First-principles data

Compound & Symmetry & expt. & Functional & K$_0$ [GPa] \\
\hline
tungsten trioxide & Pm-3m & WO3 (P21/c): bulk modulus 27 GPa & MACE-MPA-0 (machine-learned potential) & 208 \\
Ba2ZrNbO6 & Fm-3m & - & PBE & 159 \\
zinc silicon nitride & R3m & - & PET-OMat-S+D3(BJ) (machine-learned potential) & 175 \\
B2 AuLu & Pm-3m & - & PBEsol & 109 \\